DFT results

At the LDA level, rutile TiO2 with 1 Y for Ti and 1 interstitial Li in 8 formula units (lowest arrangement found, stress-free, space group P1, the ideal rutile cell's axes a ≤ b) (remark: not checked against measurements; the cell is polar, so this may be a frozen ferroelectric's response; undoped rutile TiO2 comes out much too soft; includes local shifts around the defects) shows an ionic contribution to the polarization based on formal charges of 10.6 μC cm⁻².
According to GGA-PBEsol, a rutile cell of 12 TiO2 formula units with 1 Ti replaced with Ba and 1 O atom removed (most stable ordering identified (P1), optimized at zero stress, undistorted rutile axes labeled so that a ≤ b) (remark: not checked against measurements; the rutile cell is probably only metastable; the rutile cell is partly reconstructed; the rutile cell can't hold a distortion that may lower it; the cell is polar, so this may be a frozen ferroelectric's response; undoped rutile TiO2 comes out much too soft; includes local shifts around the defects) has an ionic contribution to the polarization based on formal charges of 20.6 μC cm⁻².
According to LDA, a (100) superlattice of rutile TiO2 and HfO2 (3 and 3 cation planes in turn, stress-free, space group P2, the ideal rutile cell's axes) (remark: not checked against measurements; the cell is polar, so this may be a frozen ferroelectric's response; undoped rutile TiO2 comes out much too soft) has an ionic contribution to the polarization based on formal charges of 18.4 μC cm⁻².
At the GGA-PBEsol level, anatase TiO2:Dy,Ta (1 Dy and 1 Ta at Ti sites, 8-formula-unit cell) (most stable of the configurations tested, unstressed, P1 space group, axes in the ideal anatase setting with a ≤ b) (remark: not checked against measurements; functionals disagree on whether it's polar; the cell is polar, so this may be a frozen ferroelectric's response; includes local shifts around the defects) shows an ionic contribution to the polarization based on formal charges of 4.9 μC cm⁻².
According to r²SCAN+rVV10, Sr5Ti4O13 in the Ruddlesden-Popper structure ((001) film at +1% biaxial strain, space group Cmc21, the ideal Ruddlesden-Popper cell's axes a ≤ b) (remark: not checked against measurements; functionals disagree on how polar it is; the cell is polar, so this may be a frozen ferroelectric's response; its symmetry isn't settled) has an ionic contribution to the polarization based on formal charges of 9.5 μC cm⁻².
According to LDA, perovskite SrTiO3:Zr (1 Zr_Ti per 4 f.u.) ((111) film clamped to the lattice of SrRuO3, space group P1, pseudocubic axes a ≤ b ≤ c) (remark: not checked against measurements; for one orientation of the dopants; the cell is polar, so this may be a frozen ferroelectric's response; omits the quantum motion that keeps real SrTiO3 non-polar; includes local shifts around the defects) has an ionic contribution to the polarization based on formal charges of 7.6 μC cm⁻².
According to LDA, perovskite SrTiO3:Ba (1 Ba_Sr per 4 f.u.) (coherent (110) film in the Pm phase at 0% in-plane strain, pseudocubic axes chosen so that a ≤ b) (remark: not checked against measurements; for one orientation of the dopants; the cell is polar, so this may be a frozen ferroelectric's response; its symmetry isn't settled; omits the quantum motion that keeps real SrTiO3 non-polar; includes local shifts around the defects) has an ionic contribution to the polarization based on formal charges of 9.6 μC cm⁻².
According to GGA-PBEsol, tin-alloyed rutile TiO2 containing 1 Sn in place of Ti per 8 formula units (coherent (101) epilayer on MoO2 substrate, SG P1, ideal rutile crystal axes) (remark: not checked against measurements; for one orientation of the dopants; the cell is polar, so this may be a frozen ferroelectric's response; undoped rutile TiO2 comes out much too soft; includes local shifts around the defects) has an ionic contribution to the polarization based on formal charges of 6.6 μC cm⁻².
At the LDA level, perovskite CaTiO3 ((001) film at -1% biaxial strain, space group P21/m, pseudocubic axes a ≤ b) (remark: not checked against measurements; functionals disagree on whether it's polar) shows an ionic contribution to the polarization based on formal charges of 0.0 μC cm⁻².
According to LDA, Ga/F co-doped SrTiO3 perovskite (1 Ga replacing Ti and 1 F replacing O per 4 f.u.) (lowest-energy configuration found, zero stress, space group Pm, pseudocubic axes with a ≤ b ≤ c) (remark: not checked against measurements; the cell is polar, so this may be a frozen ferroelectric's response; omits the quantum motion that keeps real SrTiO3 non-polar; includes local shifts around the defects) has an ionic contribution to the polarization based on formal charges of 7.4 μC cm⁻².
According to GGA-PBEsol, a rutile cell of 8 TiO2 formula units in which 1 Ca and 2 Ta occupy Ti sites (most stable configuration found, cell and ions fully relaxed, Cm symmetry, ideal rutile axes (a ≤ b)) (remark: not checked against measurements; the cell is polar, so this may be a frozen ferroelectric's response; undoped rutile TiO2 comes out much too soft; includes local shifts around the defects) has an ionic contribution to the polarization based on formal charges of 12.7 μC cm⁻².
According to GGA-PBEsol, Nd-doped anatase TiO2 with 1 Nd on the Ti sublattice and 1 H at interstitial sites per 8 f.u. (most stable of the configurations tested, unstressed, P1 space group, axes in the ideal anatase setting with a ≤ b) (remark: not checked against measurements; the cell is polar, so this may be a frozen ferroelectric's response; includes local shifts around the defects) has an ionic contribution to the polarization based on formal charges of 6.4 μC cm⁻².
According to r²SCAN+rVV10, silicon-alloyed rutile TiO2 containing 1 Si in place of Ti per 8 formula units ((110) film biaxially strained by +2%, C2 structure, indexed on the parent rutile cell with a ≤ b) (remark: not checked against measurements; functionals disagree on how polar it is; for one orientation of the dopants; the cell is polar, so this may be a frozen ferroelectric's response; undoped rutile TiO2 comes out much too soft; includes local shifts around the defects) has an ionic contribution to the polarization based on formal charges of 1.4 μC cm⁻².
According to r²SCAN+rVV10, a rutile-based superlattice of TiO2 and ZrO2 layered parallel to the (100) plane (2 and 1 cation planes in turn, stress-free, space group Pnn2, the ideal rutile cell's axes) (remark: not checked against measurements; the rutile cell can't hold a distortion that may lower it; the cell is polar, so this may be a frozen ferroelectric's response; undoped rutile TiO2 comes out much too soft) has an ionic contribution to the polarization based on formal charges of 21.4 μC cm⁻².
At the r²SCAN+rVV10 level, a perovskite BaTiO3 supercell of 8 formula units with 1 Ba replaced by Ti and another 1 Ba removed (lowest-energy configuration found, zero stress, space group Pm, pseudocubic axes with a ≤ b ≤ c) (remark: not checked against measurements; the cell is polar, so this may be a frozen ferroelectric's response; includes local shifts around the defects) shows an ionic contribution to the polarization based on formal charges of 60.3 μC cm⁻².
At the GGA-PBEsol level, Ruddlesden-Popper Sr2TiO4 with 1 Ba for Sr in 4 formula units (stress-free, space group P4mm, the ideal Ruddlesden-Popper cell's axes a ≤ b) (remark: not checked against measurements; the cell is polar, so this may be a frozen ferroelectric's response; includes local shifts around the defects) shows an ionic contribution to the polarization based on formal charges of 1.0 μC cm⁻².
At the r²SCAN+rVV10 level, perovskite SrTiO3 ((111) film at +3% biaxial strain, space group Cc, pseudocubic axes a ≤ b ≤ c) (remark: not checked against measurements; the cell is polar, so this may be a frozen ferroelectric's response; omits the quantum motion that keeps real SrTiO3 non-polar) shows an ionic contribution to the polarization based on formal charges of 25.6 μC cm⁻².
At the r²SCAN+rVV10 level, rutile TiO2 ((100) film strained 50% of the way to the lattice of IrO2, space group Pnn2, the ideal rutile cell's axes) (remark: not checked against measurements; functionals give different space groups; the cell is polar, so this may be a frozen ferroelectric's response; undoped rutile TiO2 comes out much too soft) shows an ionic contribution to the polarization based on formal charges of 22.9 μC cm⁻².
At the LDA level, rutile TiO2 with 2 In for Ti and 2 Sb for Ti in 8 formula units (lowest arrangement found, stress-free, space group Cmmm, the ideal rutile cell's axes a ≤ b) (remark: not checked against measurements; functionals disagree on whether it's polar; undoped rutile TiO2 comes out much too soft; includes local shifts around the defects) shows an ionic contribution to the polarization based on formal charges of 0.0 μC cm⁻².
At the LDA level, Sc/F co-doped CaTiO3 perovskite (1 Sc replacing Ti and 1 F replacing O per 8 f.u.) (most favorable arrangement found, cell and ions relaxed, space group P1, referred to pseudo-cubic axes a ≤ b ≤ c) (remark: not checked against measurements; functionals disagree on how polar it is; the cell is polar, so this may be a frozen ferroelectric's response; includes local shifts around the defects) shows an ionic contribution to the polarization based on formal charges of 1.1 μC cm⁻².
According to GGA-PBEsol, anatase TiO2:Sr,Ta (1 Sr and 2 Ta at Ti sites, 8-formula-unit cell) (most stable of the configurations tested, unstressed, P1 space group, axes in the ideal anatase setting with a ≤ b) (remark: not checked against measurements; the cell is polar, so this may be a frozen ferroelectric's response; includes local shifts around the defects) has an ionic contribution to the polarization based on formal charges of 10.2 μC cm⁻².
According to LDA, tin-alloyed rutile TiO2 containing 5 Sn in place of Ti per 8 formula units (one fully relaxed SQS cell, Imm2, axes of the ideal rutile cell, a ≤ b) (remark: not checked against measurements; the cell is polar, so this may be a frozen ferroelectric's response; undoped rutile TiO2 comes out much too soft; includes local shifts around the defects) has an ionic contribution to the polarization based on formal charges of 4.4 μC cm⁻².
According to GGA-PBEsol, perovskite SrTiO3:Zr (4 Zr_Ti per 8 f.u.) (one SQS realization, cell and ions fully relaxed at 0 GPa, Cc, axes a_pc ≤ b_pc ≤ c_pc) (remark: not checked against measurements; the cell is polar, so this may be a frozen ferroelectric's response; omits the quantum motion that keeps real SrTiO3 non-polar; includes local shifts around the defects) has an ionic contribution to the polarization based on formal charges of 14.8 μC cm⁻².
According to r²SCAN+rVV10, Sr4Ti3O10 in the Ruddlesden-Popper structure ((001) film at +3% biaxial strain, space group Aea2, the ideal Ruddlesden-Popper cell's axes a ≤ b) (remark: not checked against measurements; the Ruddlesden-Popper cell can't hold tilts that may lower it; the cell is polar, so this may be a frozen ferroelectric's response) has an ionic contribution to the polarization based on formal charges of 22.7 μC cm⁻².
At the r²SCAN+rVV10 level, anatase TiO2 with 1 La for Ti and 1 V for Ti in 8 formula units (lowest arrangement found, stress-free, space group Cm, the ideal anatase cell's axes a ≤ b) (remark: not checked against measurements; functionals give different space groups; the cell is polar, so this may be a frozen ferroelectric's response; includes local shifts around the defects) shows an ionic contribution to the polarization based on formal charges of 9.4 μC cm⁻².
According to GGA-PBEsol, tungsten-doped TiO2 (anatase) with titanium vacancies (Ti sites per 8 f.u.: 2 substituted, 1 empty) (most stable of the configurations tested, unstressed, P2 space group, axes in the ideal anatase setting with a ≤ b) (remark: not checked against measurements; the cell is polar, so this may be a frozen ferroelectric's response; includes local shifts around the defects) has an ionic contribution to the polarization based on formal charges of 5.5 μC cm⁻².
According to r²SCAN+rVV10, zirconium-alloyed rutile TiO2 containing 1 Zr in place of Ti per 8 formula units ((001) film biaxially strained by +2%, C2 structure, indexed on the parent rutile cell with a ≤ b) (remark: not checked against measurements; functionals disagree on how polar it is; the cell is polar, so this may be a frozen ferroelectric's response; undoped rutile TiO2 comes out much too soft; includes local shifts around the defects) has an ionic contribution to the polarization based on formal charges of 5.0 μC cm⁻².
According to GGA-PBEsol, a rutile cell of 8 TiO2 formula units with 2 Ti replaced with Al and 1 O atom removed (most stable configuration found, (101)-oriented film pseudomorphic on MoO2, P1 symmetry, axes of the ideal rutile cell) (remark: not checked against measurements; the cell is polar, so this may be a frozen ferroelectric's response; undoped rutile TiO2 comes out much too soft; includes local shifts around the defects) has an ionic contribution to the polarization based on formal charges of 21.5 μC cm⁻².
At the r²SCAN+rVV10 level, Ruddlesden-Popper Sr3Ti2O7 with 1 Zr for Ti in 2 formula units (stress-free, space group C2, the ideal Ruddlesden-Popper cell's axes a ≤ b) (remark: not checked against measurements; the cell is polar, so this may be a frozen ferroelectric's response; includes local shifts around the defects) shows an ionic contribution to the polarization based on formal charges of 1.4 μC cm⁻².
According to LDA, perovskite SrTiO3:Ca (6 Ca_Sr per 8 f.u.) (unstressed P42mc structure, one quasi-random configuration, a ≤ b ≤ c in pseudocubic notation) (remark: not checked against measurements; the perovskite cell's tilts and polarity may come from its cation order; the cell is polar, so this may be a frozen ferroelectric's response; omits the quantum motion that keeps real SrTiO3 non-polar; includes local shifts around the defects) has an ionic contribution to the polarization based on formal charges of 22.3 μC cm⁻².
According to GGA-PBEsol, (Bi, Li) co-doped SrTiO3 perovskite (1 Bi and 1 Li on Sr sites per 4 f.u.) (lowest-energy configuration found, zero stress, space group Pm, pseudocubic axes with a ≤ b ≤ c) (remark: not checked against measurements; the cell is polar, so this may be a frozen ferroelectric's response; omits the quantum motion that keeps real SrTiO3 non-polar; includes local shifts around the defects) has an ionic contribution to the polarization based on formal charges of 46.1 μC cm⁻².
At the GGA-PBEsol level, cerium-alloyed rutile TiO2 containing 1 Ce in place of Ti per 8 formula units (stress-free, space group Cm, the ideal rutile cell's axes a ≤ b) (remark: not checked against measurements; functionals disagree on how polar it is; the cell is polar, so this may be a frozen ferroelectric's response; undoped rutile TiO2 comes out much too soft; includes local shifts around the defects) shows an ionic contribution to the polarization based on formal charges of 9.7 μC cm⁻².